DFT results

Formula	Space group	Theory	Result
MgCdS<sub>2</sub>	Pna2<sub>1</sub>	DFT (r2SCAN)	elastic constant C<sub>44</sub> 16.8 GPa; elastic constant C<sub>55</sub> 16.8 GPa; elastic constant C<sub>66</sub> 18.2 GPa
YSc2Ga9	P4/mmm	DFT (r2SCAN)	elastic constant C<sub>11</sub> 140 GPa; elastic constant C<sub>12</sub> 48.3 GPa; elastic constant C<sub>13</sub> 49.0 GPa; elastic constant C<sub>33</sub> 139 GPa; elastic constant C<sub>44</sub> 39.3 GPa; elastic constant C<sub>66</sub> 38.0 GPa
Cr<sub>2</sub>WF<sub>8</sub>	P-1	r²SCAN+U	elastic constant C<sub>45</sub> 1.7 GPa; elastic constant C<sub>46</sub> 5.2 GPa; elastic constant C<sub>56</sub> -9.1 GPa
Mg2As2O7·2H2O	P21/c	DFT (r2SCAN)	elastic constant C<sub>46</sub> -5.2 GPa
Nb<sub>6</sub>CrGa	Pm-3	DFT (r2SCAN)	elastic constant C<sub>11</sub> 315 GPa; elastic constant C<sub>12</sub> 94.8 GPa; elastic constant C<sub>44</sub> 71.3 GPa
Na<sub>2</sub>Cu<sub>5</sub>Si<sub>4</sub>O<sub>14</sub>	P-1	DFT (r2SCAN)	elastic constant C<sub>24</sub> -31.3 GPa; elastic constant C<sub>25</sub> -1.8 GPa; elastic constant C<sub>26</sub> -44.3 GPa; elastic constant C<sub>34</sub> -47.5 GPa; elastic constant C<sub>35</sub> -29.8 GPa; elastic constant C<sub>36</sub> -28.4 GPa
C<sub>16</sub>H<sub>28</sub>Co<sub>2</sub>N<sub>2</sub>O<sub>22</sub>P<sub>4</sub>	P-1	r²SCAN+rVV10	elastic constant C<sub>44</sub> 12.7 GPa; elastic constant C<sub>55</sub> 15.9 GPa; elastic constant C<sub>66</sub> 20.8 GPa; elastic constant C<sub>14</sub> 8.0 GPa; elastic constant C<sub>15</sub> -8.8 GPa; elastic constant C<sub>16</sub> 9.6 GPa
strontium orthoplumbate (Sr<sub>2</sub>PbO<sub>4</sub>)	Pbam	DFT (r2SCAN)	elastic constant C<sub>44</sub> 56.2 GPa; elastic constant C<sub>55</sub> 40.3 GPa; elastic constant C<sub>66</sub> 53.6 GPa